DFT results

Task: estimate the BEEF-vdW result for CsRbNbVN4 [F-43m].
Answer: isotropic shear modulus μ (Hill approximation) 35.06 GPa, modulus of elasticity (Hill average) 93.85 GPa, stiffness matrix element C11 126.3 GPa, stiffness matrix element C12 82.06 GPa, stiffness matrix element C44 47.78 GPa and largest normal-mode wavenumber at the simulation cell's Brillouin-zone center 1022 cm^-1

Q: What does DFT (r2SCAN) give for a neutral Ga monovacancy (site 1 of 4) in Al2Ga4NP5 [P3m1, No. 156] (36-atom cell) (remark: doubtful)?
A: The total spin magnetic moment of the cell is 1.007 μB.

Task: estimate the r2SCAN+rVV10 result for an Ag substitutional on Mg (site 2 of 3) in Cu4Mg5Rh [P4/mmm, No. 123] (1 in 20).
Answer: energy of substitution 0.29 eV

Task: estimate the SevenNet-l3i5 (machine-learned potential) result for Ni5V [C2/m, No. 12].
Answer: K0 221 GPa

Task: estimate the r2SCAN+D3(BJ)-ATM result for the (100) surface of RbK2PtO4 [I-4m2] (6.3 Å film).
Answer: density of states N(E) averaged over approximately EF ± 0.2 eV 1.486 states/eV per atom

Q: What does optB88-vdW give for neutral Ga on the Sc site (next to 3 C) in CGa2NSc4 [P-3m1, No. 164] (32-atom cell, from the pure elements) (remark: doubtful: it includes the strain energy of another functional's geometry)?
A: The E_f is 2.03 eV.

Task: estimate the r2SCAN+SOC result for Au13Pt2 [P-1, No. 2].
Answer: density of states N(E) averaged over approximately EF ± 0.4 eV 0.317 states/eV per atom

Task: estimate the DFT (r2SCAN) result for a (0001) film of MgAg3In3 (about 11 Å thick (on the ordered crystal's own axes)) (remark: doubtful).
Answer: density of states N(E) averaged over approximately EF ± 0.2 eV 0.337 states/eV per atom

Task: estimate the DFT-PBEsol result for Ba2CuO3 [C2/m, No. 12] (remark: doubtful: it relaxed to a cell whose proportions differ from the given one's by over 8%).
Answer: density of states N(E) averaged over approximately EF ± 0.4 eV 0.135 states/eV per atom

Q: What does HSE06+D3(BJ) give for S10Ti2Zr3 [C2/m, No. 12]?
A: The calculated band-gap energy is 1.19 eV.

Task: estimate the DFT (LDA) result for the (100) surface of In2AlSb3 [Cmc21] (8.9 Å film) (remark: doubtful: it includes the strain energy of another functional's geometry).
Answer: surface energy per unit area 0.50 J/m^2

Task: estimate the HISS+SOC result for Bi2IInS4 (010) [C2/m, No. 12] (7.9 Å film).
Answer: calculated direct band gap 2.711 eV